amorphous HfF4, ligand transfer F* + SiBr4 → Br* + SiFBr3, which hands Br to a top Hf atom (originally bonded to 6 F), cell area 1.39 nm² by r2SCAN+rVV10 (remark: one site of one small amorphous model) → Br-Hf distance at the transition state (a bond that the reaction forms) 2.63 Å, Si-F distance at the transition state (a bond that the reaction forms) 1.81 Å, Si-Br distance at the transition state (a bond that the reaction breaks) 2.64 Å, F-Hf distance at the transition state (a bond that the reaction breaks) 2.11 Å, lower bound on the transition state's imaginary frequency 57 cm-1